{"compound": "Zr3SSe5", "space_group": "Cm, monoclinic", "method": "r²SCAN+D3(BJ)", "mean distance between the zirconium site and the 6 closest atoms [angstrom]": 2.668}
{"compound": "ordered ZrS0.25Se1.5Te0.25", "space_group": "Cm, monoclinic", "method": "r²SCAN+D3(BJ)", "mean distance between the zirconium site and the 6 closest atoms [angstrom]": 2.721}
{"compound": "ZrSnTeS2Se", "space_group": "Cm, monoclinic", "method": "r²SCAN+rVV10", "mean distance between the zirconium site and the 6 closest atoms [angstrom]": 2.714}